DFT results

When a neutral Y-on-Ga antisite in Y2Ir3Ga (R-3m) (48-atom cell) is calculated with r2SCAN+SOC, the density of states within about 0.4 eV of the Fermi level is 0.636 states/eV per atom.
We ran HSE06 on the hexagonal PdNi5 (10-10) surface (#189) (7.5 Å film) (remark: doubtful: it includes the strain energy of another functional's geometry) and found that its surface energy is 1.6 J/m2.
We ran GGA-PBEsol on a neutral P vacancy (9-fold site) in FeCo6P4 (P-6m2) (33-atom cell) (remark: not the ground state) and found that its mean outward shift of the defect site's first shell of neighbours is -0.070 Å and its largest shift of a host atom is 0.231 Å.
When monoclinic ordered CrSn0.5Si1.5 (#5) is calculated with PET-OMat-S (machine-learned potential) (remark: doubtful: the cell and its end members may not have kept one structure), the energy of mixing from CrSi2 and CrSn2 in the Fddd structure is 248.6 meV/atom.
When the point defect Y_In (site 1 of 2) in γ-indium monoselenide (#160) (1 in 14) is calculated with LDA (remark: doubtful: it includes the strain energy of another functional's geometry), the substitution energy is -1.6 eV.
When a (001) film of Au3Ag4 (about 12 Å thick, with Cd for the outermost Ag) is calculated with r²SCAN, the density of states within about 0.2 eV of the Fermi level is 0.270 states/eV per atom.
We ran LDA on orthorhombic GaAlNAs (#31) and found that its calculated band gap is 0.0 eV.
When Zr2PdZn2 (P4/mbm) is calculated with HSE06, the density of states within about 0.4 eV of the Fermi level is 0.561 states/eV per atom.
We ran HSE06 on the (100) surface of Sc5Bi (Cmmm) (8.9 Å film) (remark: doubtful: it includes the strain energy of another functional's geometry) and found that its surface energy is 1.0 J/m2.
When the trigonal BeCdHgS3 (11-20) surface (#156) (3.9 Å film) is calculated with GGA-PBEsol, the electron affinity is 3.9 eV.
When tetragonal BaCuBi (#109) is calculated with r2SCAN+SOC, the density of states within about 0.2 eV of the Fermi level is 0.079 states/eV per atom.
When a neutral Ge vacancy in Mo5Ge3C (P63/mcm) (36-atom cell) is calculated with HSE06, the density of states within about 0.4 eV of the Fermi level is 0.584 states/eV per atom.